FeTeO$_{3}$F (P2$_{1}$/c), neutral oxygen vacancy (VO) (site 3 of 3), 48-atom cell, from the pure elements by DFT-HSE06 (remark: not the ground state; doubtful: it includes the strain energy of another functional's geometry) -> formation energy 3.30 eV
LaAuGaAl2 (Imm2), (100) surface, 4.3 Å film by DFT-r2SCAN -> mean nearest-neighbor separation 2.712 Å, separation of the film's two opposite outermost atomic planes 2.460 Å, smallest interatomic separation 2.577 Å
CaLa3Ti4O12 (Pm), neutral O vacancy (site 2 of 8), 40-atom cell by DFT-HSE06 -> density of states within about 0.4 eV of the Fermi energy 0.310 states/eV per atom
beryllium arsenide BeAs$_{2}$ (P2$_{1}$/c), (100)-oriented surface, 8.4 Å film by DFT-HSE06 -> ionization potential 5.37 eV
Ta$_{5}$NbAs$_{3}$P$_{3}$ (P3m1), phosphorus-site sulfur (SP) (site 1 of 3), 1 in 9 by DFT-HSE06 -> substitution energy 0.03 eV
RhCu$_{3}$Al$_{6}$ intermetallic (P3m1), aluminum-site tin (SnAl) (site 1 of 6), 1 in 18 by DFT-HSE06 -> substitution energy 0.83 eV
AuGaBrI3 (P1), sheet, 2 layers by HSEsol -> calculated minimum direct energy gap 2.823 eV
tantalum iron arsenide TaFeAs (Pnma), neutral iron vacancy (VFe), 24-atom cell, from the pure elements by DFT-HSE06 (remark: doubtful: it includes the strain energy of another functional's geometry) -> formation energy -0.40 eV
RbKMgCl4 (I4mm), Sb substituting for Mg, 1 in 5 by DFT-HSE06 -> avg. dopant–NN distance (6 neighbors) 2.867 Å, volume change per atom 5.724 %
cerium dicarbide, (110)-oriented film, about 10 Å thick, with Ca for the outermost Ce by DFT-PBEsol -> density of states within about 0.2 eV of the Fermi energy 0.967 states/eV per atom, spin polarization near the Fermi level 33.71 %, largest single-site spin moment (m$_{max}$) 0.278 Bohr magnetons
SrYGa$_{4}$ intermetallic (I$\bar{4}$m2), (100)-oriented surface, 8.4 Å film by DFT-r2SCAN -> mean nearest-neighbor separation 2.711 Å, separation of the film's two opposite outermost atomic planes 7.009 Å, smallest interatomic separation 2.491 Å
Ga$_{4}$As$_{3}$Bi (C2), arsenic-site sulfur (SAs) (site 1 of 2), 1 in 18 by DFT-PBEsol (remark: doubtful) -> substitution energy 0.01 eV